Computed values

## t-HfO2, shear strain of +1.5% between the [100] and [001] directions
PBE results
average nearest-neighbour interatomic distance: 2.061 Å
min. O–1NN distance: 2.059 Å
d_max from O to its first coordination shell: 2.067 Å

## SiSn (R3m), shear strain of +3.6% between the [1-100] and [11-20] directions
PBEsol results
average nearest-neighbour interatomic distance: 2.517 Å
min. Si–1NN distance: 2.349 Å
d_max from Si to its first coordination shell: 2.602 Å

## In2Al5As5Sb2 (R3m), +2% biaxial strain in the (0001) plane, other dimensions held
PBE results
average nearest-neighbour interatomic distance: 2.547 Å
min. Sb–1NN distance: 2.676 Å
d_max from Sb to its first coordination shell: 2.873 Å

## Rb2PtC2 (P-3m1), on the lattice of K2PtC2
PBE results
average nearest-neighbour interatomic distance: 2.125 Å
average distance from the Rb site to its 3 nearest neighbors: 3.054 Å

## In8TeSSe6 (R3m), -3% biaxial strain in the (0001) plane, other dimensions held
PBE+D3(BJ) results
average nearest-neighbour interatomic distance: 2.617 Å
min. Te–1NN distance: 2.787 Å
d_max from Te to its first coordination shell: 2.787 Å

## GaSn11 (Cm), biaxially strained by -2.4% in the (001) plane, cell otherwise fixed
PBEsol results
average nearest-neighbour interatomic distance: 2.909 Å
min. Ga–1NN distance: 2.762 Å
d_max from Ga to its first coordination shell: 3.323 Å

## Mg2VO4 (Fd-3m), +3.6% shear strain between [001] and [110]
LDA results
average nearest-neighbour interatomic distance: 1.870 Å
min. V–1NN distance: 1.794 Å
d_max from V to its first coordination shell: 1.806 Å

## ScGaO3 (Pnma), uniaxial ε_[001] = +1.5%, ε⊥ = 0
PBE results
average nearest-neighbour interatomic distance: 2.016 Å
min. Ga–1NN distance: 1.976 Å
d_max from Ga to its first coordination shell: 2.072 Å